| crystal | symmetry | theory | result |
|---|---|---|---|
| hexagonal Mg2RhSi (magnesium rhodium silicide) | P63/mmc, #194 | DFT (r2SCAN) | states at the Fermi level 0.19 per eV per atom |
| cubic intermetallic La2ZnAl | Fm-3m, #225 | DFT (r2SCAN) | plasma frequency 3.05 eV; rms Fermi velocity 3.17 ×10⁵ m/s; resistivity times mean free path 20.5 ×10⁻¹⁶ Ω m² |
| orthorhombic Ag2AsBiS4 | Imma, #74 | DFT (r2SCAN) | mean Bader basin volume (Ag) 18.7 Å³; mean Bader basin volume (Bi) 20.9 Å³; mean Bader basin volume (As) 16.7 Å³; mean Bader basin volume (S) 22.7 Å³ |
| tetragonal LiV3Co4Sb4 (lithium vanadium cobalt antimonide) | I-42m, #121 | r²SCAN + spin-orbit coupling | r2SCAN gap with the coupling 0.63 eV |
| NbWPd6 | Pmm2 | DFT (r2SCAN) | interband ε2 (0.5 eV) 42; interband ε2 (0.75 eV) 30; interband ε2 (1 eV) 25; interband ε2 (1.25 eV) 31; interband ε2 (1.5 eV) 38; interband ε2 (2 eV) 31 |
| cubic K2Pb2O3 (potassium lead oxide) | I213, #199 | r²SCAN + spin-orbit coupling | valence spin splitting 0.00 meV; valence spin splitting coefficient α 0.12 eV Å; conduction spin splitting 82 meV; conduction spin splitting coefficient α 0.95 eV Å |
| ZrSe3 | Cmcm | r²SCAN+rVV10 | electrons per atom (filled shells, Zr 4d) 2.8; electrons per atom (filled shells, Se 4p) 4.3; band centre from the valence band top (filled shells, Se 4p) -2.84 eV |
| tetragonal intermetallic V2FeNi9 | P4/mmm, #123 | DFT (r2SCAN) | site moments (V) 0.57 μB; site moments (Fe) 3.29 μB |